hydroxylated monoclinic HfO2(-111), with 2.3 terminal OH and 2.3 bridging OH per nm², reaction O-H* + O-InMe2* → (O)2InMe* + CH4 (later ligand exchange; following O-H* + InMe3 → O-InMe2* + CH4; the grafted In is bonded to one O and one OH of the surface), 1.31 nm² cell | r2SCAN+rVV10 (remark: charges from the smooth valence density) | Bader charge on the reacting O atom in the transition state -1.24 e | Bader charge on the reacting H atom in the transition state 0.43 e | Bader charge on the reacting In atom in the transition state 1.55 e | Bader charge on the reacting C atom in the transition state -0.39 e
monoclinic zirconium(IV) oxide, iridium substituting for zirconium, charge +3, spin 2, about C1 symmetry, nucleus: Zr with 7 O at 2.04 to 2.26 Å, 3.23 Å from the atom with the most spin | r2SCAN on HSE06 geometries (remark: hardly checked against measurements for such a metal; the isotropic part is numerically unsure by about 3 MHz; the isotropic part lacks core polarization; in a test radical the isotropic part was over 25% off the all-electron value) | ⁹¹Zr isotropic hyperfine coupling constant -4.37 MHz
CH3C(O)2CHC(CH3)O* on Pt(111) | rev-vdW-DF2 (remark: this method missed its lab check) | E_f [CH4(g)/H2O(g)/H2(g) reference] 6.15 eV
amorphous oxide of Ga and Zn in the atomic ratio 2:1, O atom (bonded to 2 Ga and 1 Zn; 3.91 Å from the defect) at interstitial H (charge -1; as a hydroxyl; nearest metals Ga at 2.4 Å, Zn at 2.5 Å, Zn at 2.6 Å, Zn at 2.6 Å and Ga at 2.7 Å) | r2SCAN meta-GGA (remark: such values missed their lab check; a learned potential made the glass; metals trap two of the electrons; includes a lasting rearrangement of the glass) | oxygen-17 quadrupolar coupling C_Q 5.49 MHz | quadrupole asymmetry parameter η 0.66